Computed values

Q: What does HSE06 give for a hydrogen interstitial adjacent to aluminum substituting for silicon (H$_{i}$–Al$_{Si}$) in zircon (ZrSiO$_{4}$) (charge -1, spin 1/2, about C1 symmetry, nucleus: O with 1 H at 0.98 Å, 1 Al at 1.78 Å and 2 Zr at 2.25 to 2.35 Å, 2.25 Å from the atom with the most spin) (remark: this charge is never the stable one)?
A: The isotropic hyperfine interaction with the oxygen-17 nucleus is 4.35 MHz, the anisotropic ¹⁷O hyperfine coupling constant b (A∥ = a + 2b) is -1.28 MHz, the ¹⁷O NQCC is -6.27 MHz, the EFG asymmetry parameter η is 0.18, the N↑ − N↓ in the atom's Voronoi cell is 0.028 electrons and the atomic s spin population ρ$_{s}$ (PAW sphere) is -0.001 electrons.

Task: estimate the LAK on r2SCAN geometries result for an O atom (bonded to 3 In and 2 Zn; 3.31 Å from the defect) at an O vacancy holding one H (charge +1; as H on metal; the missing O was bonded to 3 In; nearest metals In at 1.9 Å, In at 2.3 Å, In at 2.6 Å, Zn at 3.3 Å and Zn at 3.3 Å) in amorphous ternary oxide containing indium and zinc in a mole ratio of 1 to 1 (remark: such values missed their lab check; a learned potential made the glass; includes a lasting rearrangement of the glass; the sign means little, as η is near 1).
Answer: oxygen-17 quadrupolar coupling C_Q -0.84 MHz

Task: estimate the r2SCAN+rVV10 result for the reaction O-SiH(NMe2)2* + MeOH → O-SiH(NMe2)(OMe)* + HNMe2 (co-reactant's ligand exchange; following O-H* + SiH(NMe2)3 → O-SiH(NMe2)2* + HNMe2; the grafted Si is bonded to one O of the surface) on α-cristobalite SiO$_{2}$(101) slab with 4.9 single Si–OH groups per square nanometer of surface (cell area 1.63 nm²).
Answer: Δμ$_{z}$ per cell (z outward, surface after the step minus surface before, any gaseous product removed) -0.04 e Å

Q: What does r2SCAN+rVV10//rev-vdW-DF2 give for the reaction SiH3N(CH3)2* → N(CH3)2* + SiH3* on Si-terminated tetragonal MoSi2(112) precovered with 5.6 I per nm² (1.24 nm² cell) (remark: the same calculation in rev-vdW-DF2 missed its lab check on clean surfaces' barriers; the surface itself rearranges; the layer rearranges into a higher form than its reference, and a lower one may exist; the search may have missed a lower arrangement of the layer)?
A: The E$_{a}$ from the adsorbed reactant is 1.38 eV, the transition-state energy relative to the gas-phase reactant is 0.81 eV and the transition-state energy relative to that on the clean surface, both referenced to the gas phase is 1.69 eV.

Task: estimate the PW6B95-D3(BJ)//ωB97X-D3(BJ) result for the gas-phase oxidative addition IrCp + CH3OH → IrH(CH3O)Cp (remark: the same calculation in ωB97M-V missed its lab check on activation energies; strong spin-orbit coupling is left out).
Answer: 298 K activation enthalpy for the singlet channel measured from the separated-reactant asymptote -67.2 kJ/mol

Q: What does r2SCAN on HSE06 geometries give for sulfur at a substitutional site adjacent to oxygen at a substitutional site (S$_{C}$–O$_{C}$) in C (space group Fd$\bar{3}$m) (charge +1, spin 1/2, about Cs symmetry, nucleus: C with 4 C at 1.48 to 1.55 Å, 1.48 Å from the atom with the most spin, mean of 2 alike)?
A: The N↑ − N↓ in the atom's Voronoi cell is -0.005 electrons.

Q: What does HSE06 give for an adatom of Ge on free-standing monolayer 2H-MoSe2?
A: The equilibrium charge state at midgap is 0.00 e, the most positive stable charge state is 2 e and the lowest accessible stable charge state q is 0.00 e.

Q: What does PBEsol on HSE06 geometries give for tantalum substituting for hafnium adjacent to strontium substituting for hafnium (Ta$_{Hf}$–Sr$_{Hf}$) in polar orthorhombic HfO$_{2}$ (space group Pca2$_{1}$) (-2 charge state, S = 1/2, symmetry close to C1) (remark: the electron may be partly the host's own)?
A: The total hafnium spin population is 0.13 electrons, the total oxygen spin population is 0.27 electrons, the total strontium spin population is 0.00 electrons and the total tantalum spin population is 0.60 electrons.